| crystal | space group | case | method | quadrupole coupling eQVzz/h of ⁶⁹Ga [MHz] | net spin on the atom (in its Voronoi cell) [electrons] |
|---|---|---|---|---|---|
| wurtzite GaN | P63mc | Be on Ga's site next to Mg on Ga's site, charge -1, spin 1/2, about C1 symmetry, nucleus: Ga with 4 N at 1.94 to 1.96 Å, 1.96 Å from the atom with the most spin | r²SCAN on HSE06 geometries | 5.73 | -0.007 |